Computed values

Calculations on MoZrTi2C4 (space group Pmmm) with HISS yield a N(E) within ~0.2 eV of EF of 0.276 states/eV per atom.

Calculations on Pt2CaSrGe6 (space group Amm2) with DFT (r2SCAN) yield a N(E) within ~0.2 eV of EF of 0.301 states/eV per atom, a VRH shear modulus G of 33.01 GPa, a polycrystalline Young's modulus (Hill) of 88.33 GPa, an isotropic Poisson ratio (VRH) of 0.338, a vL (polycrystal) of 4.148 km/s and a polycrystalline shear wave velocity of 2.054 km/s.